Calculated properties

rev-vdW-DF2//r2SCAN+rVV10 predicts that the reaction GeCl2(g) → GeCl2* (addition to dangling bonds; the Ge atom bridges the two sites) at the two atoms of the upper terrace's last dimer (bare Si and bare Si) on clean silicon (001) 2×1 surface with SB steps of the rebonded type (lateral cell area of 4.73 nm²) (remark: r2SCAN+rVV10 missed its lab check on barriers; a lower path may exist; a structure isn't fully relaxed; other bonds change too; the steps were kept buckled, though a level form with spins is lower in some methods) has an energy barrier measured from the start of the path of 0.72 eV.
rev-vdW-DF2//r2SCAN+rVV10 predicts that the etch step (*O)2SiF2 + CF2(g) → (*O)SiF2-CF2-*O (CF2 inserting into the Si-O back bond) on geminal-silanol-terminated α-quartz SiO$_{2}$(0001) (9.7 OH nm⁻²) (1.44 nm² slab model) (remark: r2SCAN+rVV10 missed its lab check on barriers; a higher saddle may lie on the way) has a barrier height ΔE‡ above the adsorbed pre-reaction complex of 1.11 eV, a TS energy relative to isolated reactants of 0.66 eV and a reverse barrier height of 0.95 eV.